## non-polar orthorhombic HfO$_{2}$ (space group Pbcn) doped with 6.25 cat.% Pr and charge-balanced by oxygen vacancies on 1.56% of oxygen sites, stress-free, one quasi-random Hf30Pr2O63 cell
r2SCAN+rVV10 results
mean Bader charge of Pr: 2.23 e
mean Bader charge of Hf: 2.73 e
mean Bader charge of O: -1.37 e